First-principles data

| Compound | System | Theory | Remark | Binding energy offset of the hafnium 4f7/2 photoemission peak from the substrate's own peak [eV] |
|---|---|---|---|---|
| bare monoclinic-phase HfO$_2$ (001) substrate | surface Hf atom (bonded to 6 O, and to F of the adsorbate; 1.1 Å below the adsorbate-free surface's top heavy atom) beside reacted MoF6 (split into F4Mo (on Hf and O) and 2 × F (on Hf)), coverage 0.95 per nm² | HSE06 ΔSCF on r2SCAN+rVV10 geometries | its lab check passed, but had no case like this; the surface is metastable, as it has a lower form; other products may be lower; less sure for a transition metal in a compound | -0.03 |